First-principles data

When monoclinic Nd2(CN2)3 (C2/m, #12) is calculated with DFT-r2SCAN, the electron mass (normal to the ab plane) is 0.33 m_e, the electron mass (along b) is 2.5 m_e and the electron mass (along a) is 3.6 m_e.
We ran r2SCAN+rVV10 on rhombohedral SrThAs2 (R-3m, #166) and found that its electron mass (in the ab plane) is 0.29 m_e and its electron mass (along c) is 0.30 m_e.
When Eu(BH4)2 (Fdd2) is calculated with DFT-r2SCAN, the electron mass (along c) is 0.44 m_e, the electron mass (along a) is 0.56 m_e and the electron mass (along b) is 1.1 m_e.
When ScNbPt2Sn2 (Pmn21) is calculated with DFT-r2SCAN, the electron mass (along c) is 0.52 m_e, the electron mass (along a) is 0.69 m_e and the electron mass (along b) is 2.0 m_e.
When monoclinic Cu2NpCl6 (P2_1/c, #14) is calculated with r2SCAN+rVV10, the electron mass (at 4° from a) is 9.7 m_e and the electron mass (at 4° from the normal to the ab plane) is 50 m_e.
When RbKAuP (P21/m) is calculated with r2SCAN+rVV10, the electron mass (along b) is 0.16 m_e, the electron mass (at 18° from a) is 0.60 m_e and the electron mass (at 18° from the normal to the ab plane) is 0.74 m_e.
We ran r2SCAN+U on Li2MnV(PO4)2 (P21/m) and found that its electron mass (along b) is 0.58 m_e, its electron mass (at 7° from the normal to the ab plane) is 0.59 m_e and its electron mass (at 7° from a) is 0.67 m_e.
When Fr4KLiGa2F12 (R-3m) is calculated with DFT-r2SCAN, the electron mass (in the ab plane) is 0.43 m_e and the electron mass (along c) is 0.41 m_e.
When Rb2Ho2HfS6 (C2/m) is calculated with r2SCAN+rVV10, the electron mass (along b) is 0.38 m_e, the electron mass (at 15° from the normal to the bc plane) is 0.81 m_e and the electron mass (at 15° from c) is 1.6 m_e.
When skutterudite Co2Ge3S3 (R-3, #148) is calculated with DFT-r2SCAN, the electron mass (in the ab plane) is 1.8 m_e and the electron mass (along c) is 1.7 m_e.
When monoclinic Na2Ce(CO3)(PO4) (P2_1/m, #11) is calculated with r2SCAN+U, the electron mass (along b) is 23 m_e.
When monoclinic IrSb2 (P2_1/c, #14) is calculated with DFT-r2SCAN, the electron mass (at 13° from the normal to the bc plane) is 0.40 m_e, the electron mass (at 13° from c) is 1.3 m_e and the electron mass (along b) is 1.5 m_e.
We ran r2SCAN+U+rVV10 on monoclinic CaMnCl6 (C2, #5) and found that its electron mass (at 9° from [101]) is 0.98 m_e, its electron mass (along b) is 2.3 m_e and its electron mass (at 5° from [10−1]) is 12 m_e.
When trigonal CeTiSbO6 (P312, #149) is calculated with r2SCAN+U, the electron mass (in the ab plane) is 0.91 m_e and the electron mass (along c) is 3.4 m_e.
We ran r2SCAN+U on rhombohedral Cr2W3O12 (R-3, #148) and found that its electron mass (in the ab plane) is 15 m_e and its electron mass (along c) is 29 m_e.
We ran DFT-r2SCAN on rhombohedral AgCuF6 (R-3, #148) and found that its electron mass (in the ab plane) is 4.0 m_e and its electron mass (along c) is 1.5 m_e.
When triclinic CoFe2V3(PO4)6 (P1, #1) is calculated with r2SCAN+U, the electron mass (at 17° from c) is 23 m_e, the electron mass (at 18° from the normal to the bc plane) is 40 m_e and the electron mass (at 15° from the normal to the ac plane) is 42 m_e.
We ran r2SCAN+rVV10 on Rb3CuBr5 (Ibam) and found that its electron mass (along a) is 9.2 m_e and its electron mass (along c) is 13 m_e.
When Mg(BC4N4)2·2H2O (I-42d) is calculated with r2SCAN+rVV10, the electron mass (in the ab plane) is 4.8 m_e and the electron mass (along c) is 25 m_e.
We ran DFT-r2SCAN on monoclinic Cu5O2(SeO3)2Cl2 (P2_1/c, #14) and found that its electron mass (along b) is 6.0 m_e, its electron mass (at 7° from [101]) is 15 m_e and its electron mass (at 25° from a) is 22 m_e.
We ran r2SCAN+U+rVV10 on trigonal KAlVBr6 (P-31c, #163) and found that its electron mass (in the ab plane) is 0.70 m_e and its electron mass (along c) is 0.87 m_e.
When triclinic C26H36N2O2 (P-1, #2) is calculated with r2SCAN+rVV10, the electron mass (at 11° from [110]) is 4.0 m_e, the electron mass (at 22° from the normal to the bc plane) is 7.0 m_e and the electron mass (at 4° from the normal to the ab plane) is 38 m_e.
We ran DFT-r2SCAN on tetragonal MgCdS2 (P-4m2, #115) and found that its electron mass (in the ab plane) is 0.24 m_e and its electron mass (along c) is 0.25 m_e.
We ran r2SCAN+U on Fe2O2(TeO3) (P21/c) and found that its electron mass (along b) is 4.0 m_e and its electron mass (along a) is 9.9 m_e.
We ran r2SCAN+rVV10 on monoclinic RbICl6 (C2/c, #15) and found that its electron mass (at 7° from [101]) is 0.86 m_e, its electron mass (at 7° from [10−1]) is 5.3 m_e and its electron mass (along b) is 9.4 m_e.
When C24H22Cu2I2N4 (P-1) is calculated with r2SCAN+rVV10, the electron mass (at 18° from c) is 1.4 m_e, the electron mass (at 12° from the normal to the bc plane) is 4.8 m_e and the electron mass (at 24° from [11−1]) is 13 m_e.
We ran DFT-r2SCAN on triclinic Ba2PaOsO8 (P-1, #2) and found that its electron mass (at 7° from b) is 3.8 m_e, its electron mass (at 12° from the normal to the ab plane) is 11 m_e and its electron mass (at 20° from a) is 15 m_e.
When triclinic C16H16N2O (P-1, #2) is calculated with r2SCAN+rVV10, the electron mass (at 5° from [1−10]) is 4.9 m_e, the electron mass (at 8° from [10−1]) is 13 m_e and the electron mass (at 10° from [111]) is 30 m_e.
We ran DFT-r2SCAN on rhombohedral HoBe3As3 (R-3, #148) and found that its electron mass (in the ab plane) is 0.34 m_e and its electron mass (along c) is 0.97 m_e.
We ran DFT-r2SCAN on KNaC2 (Pnma) and found that its electron mass (along c) is 1.1 m_e, its electron mass (along b) is 1.7 m_e and its electron mass (along a) is 4.0 m_e.
When monoclinic CaAsO2Cl (P2_1/m, #11) is calculated with DFT-r2SCAN, the electron mass (along b) is 0.40 m_e, the electron mass (at 3° from [10−1]) is 1.4 m_e and the electron mass (at 2° from [101]) is 7.8 m_e.
We ran r2SCAN+rVV10 on monoclinic C5H10N2O2 (P2_1/c, #14) and found that its electron mass (at 9° from the normal to the ab plane) is 2.2 m_e, its electron mass (along b) is 2.2 m_e and its electron mass (at 9° from a) is 4.7 m_e.